First-principles data

rutile GeO2 [P42/mnm], Cd on Ge's site
functional: HSE06
0–0 transition energy for electron capture starting from charge state -1: 2.33 eV
Franck-Condon shift d$_{FC}$ for capture of an electron by a center of charge -1: 0.71 eV
average phonon energy for electron capture in charge state -1: 80 meV
Huang–Rhys factor (lower bound) for electron capture in the -1 charge state: 8.9
classical ΔE$_{b}$ for nonradiative electron capture at charge -1: 0.92 eV
free-to-bound emission peak (radiative electron capture, initial q = -1): 1.62 eV

non-crystalline ZrO$_{2}$ layer over a non-crystalline Al$_{2}$O$_{3}$ underlayer, O vacancy (charge +2; 5.7 Å into the amorphous ZrO2 from the interface; nearest its centre are O at 0.8 Å, Zr at 1.8 Å and O at 2.0 Å) in a stack
functional: PBEsol on HSE06 geometries
remark: atoms' shifts narrowly missed their lab check; one small model of the interface; includes a wider rearrangement of the stack
initial-state O 1s binding energy shift due to the defect, for a single atom 2.7 Å from the defect centre: 0.33 eV
initial-state O 1s binding energy shift due to the defect, for a single atom 2.9 Å from the defect centre: 0.48 eV
initial-state O 1s binding energy shift due to the defect, for a single atom 3.1 Å from the defect centre: 0.64 eV
initial-state O 1s binding energy shift due to the defect, for a single atom 3.2 Å from the defect centre: 0.52 eV
initial-state O 1s core-level shift (CLS) in binding energy due to the defect for a single atom at 3.3 Å from its centre (lower in value of 2 inequivalent sites there): 0.14 eV
defect-induced initial-state O 1s binding-energy shift for one atom 3.3 Å from the defect center (higher-valued of 2 site types at that distance): 0.55 eV

RuAl(110) surface reaction H$_{2}$O(ad) + O(ad) → 2 OH(ad) (Al/Ru termination)
functional: harmonic transition-state theory on rev-vdW-DF2
remark: this method missed its lab check on barriers
lg(k$_{f}$/s⁻¹) at 200 °C, site-normalised, unit coverages: 9.6
lg(k$_{f}$/s⁻¹) at 300 °C, site-normalised, unit coverages: 9.9
lg(k$_{f}$/s⁻¹) at 400 °C, site-normalised, unit coverages: 10.2
log10 of the backward rate constant in site⁻¹ s⁻¹ at 300 °C and unit coverages: 7.6

baddeleyite-type HfO$_{2}$, complex of Si at the Hf position and Si at the Hf position, N↑ − N↓ equivalent to 0 μB at q = 0 and 1 μB at q = -1
functional: HSE06
remark: one charge is never the lowest (negative U); one vibration describes it poorly; the host also self-traps holes; from an extrapolated curve; such barriers missed their lab check, and real ones can be far lower
Marcus-theory energy barrier to hole capture, initial charge -1: 0.57 eV

amorphous In-Ga oxide (In:Ga = 1:2), Ga atom (bonded to 5 O; 3.95 Å from the defect) at interstitial H (charge -1; as H on metal; nearest metals In at 1.8 Å, In at 2.0 Å, Ga at 2.7 Å, Ga at 2.9 Å and Ga at 3.0 Å)
functional: HSE06 on r2SCAN geometries
remark: such values missed their lab check; a learned potential made the glass; usually not the lowest form at this charge; the sign means little, as η is near 1
⁷¹Ga NMR quadrupolar coupling parameter C_Q: 16.6 MHz

Ta4N3 [I4/mmm], Re migration by the interstitial mechanism, vacancy-ordered rock-salt structure
functional: r²SCAN
QTAIM charge of Re in the ground-state configuration: -0.67 e
magnetic moment of Re in the lowest-energy state: 0 μB
ΔV$_{rel}$ (ground state): 19.0 Å^3
d$_{min}$(Re-N) in the lowest-energy configuration: 2.33 angstrom
d$_{min}$(Re-Ta) in the lowest-energy configuration: 2.38 angstrom

Si vacancy near the Al$_{2}$O$_{3}$/Si(001) interface, 3.0 Å into the Si from interface 2, the lower (001) face of Si against Al2O3, at a site bonded to 4 Si, Fermi level at the VBM of Si, against Si
functional: HISS
remark: one site in one model; not converged with the cell's size; not checked against measurements
E$_{f}$ (q = -3): 8.43 eV

reaction BH$_{3}$* + F* → BH$_{2}$* + HF* on Ru(0001) precovered with 11.8 F per nm², surface cell area 1.02 nm²
functional: RPBE//rev-vdW-DF2
remark: only an estimate, as no saddle converged; it binds differently on the clean surface
E$_{TS}$(covered) − E$_{TS}$(clean), both relative to the gas phase: 3.62 eV